ZnCdTe2 [R3m], (0001) plane strained biaxially by -2% / DFT-PBE / hole effective mass (harmonic mean over directions): 0.164 mₑ / strain energy Es: 6.391 meV per atom / mean in-plane normal stress in the tension-positive convention: -1.576 GPa
AlBaBO3F2 [P-62c], under uniaxial strain of -1.5% in the [0001] direction / DFT-PBEsol (remark: doubtful) / hole effective mass (harmonic mean over directions): 4.914 mₑ
Ti2SnBaO6 [Pmm2] / DFT-PBE (remark: doubtful) / hole effective mass (harmonic mean over directions): 0.982 mₑ
ZnPbTe2 [P-4m2] / DFT-r2SCAN / hole effective mass (harmonic mean over directions): 0.406 mₑ
Al2TeSe [R3m] / DFT (LDA) / hole effective mass (harmonic mean over directions): 0.299 mₑ / modulus of rigidity (Hill average): 16.78 GPa / Hill-averaged Young's modulus: 42.16 GPa / C11: 86.94 GPa / C12: 22.45 GPa
delafossite InAgO2 [R-3m] / DFT-PBEsol (remark: doubtful: the gap is so narrow that the bands may be inverted) / hole effective mass (harmonic mean over directions): 0.922 mₑ
ScGe2SbS5 [P3m1] / DFT (LDA) / hole effective mass (harmonic mean over directions): 1.097 mₑ
ScInN2 [P3m1], under uniaxial strain of +2% in the [1-100] direction / rev-vdW-DF2 (remark: doubtful) / hole effective mass (harmonic mean over directions): 0.538 mₑ
Hf3Ge3N8 [C2] / DFT-PBE / hole effective mass (harmonic mean over directions): 0.903 mₑ
cubic BaCl2 [Fm-3m], +1.5% uniaxial strain along [001], other dimensions held / DFT-PBEsol / hole effective mass (harmonic mean over directions): 1.135 mₑ / strain energy Es: 0.927 meV per atom / uniaxial stress σ (positive in tension): 0.824 GPa
orthorhombic ZnSiN2, -3% strain along [001], no Poisson relaxation / DFT (LDA) / hole effective mass (harmonic mean over directions): 1.066 mₑ / strain energy Es: 14.22 meV per atom / uniaxial stress σ (positive in tension): -14.52 GPa
Zn2Cd3MgS6 [P3m1] / DFT-PBE / hole effective mass (harmonic mean over directions): 0.486 mₑ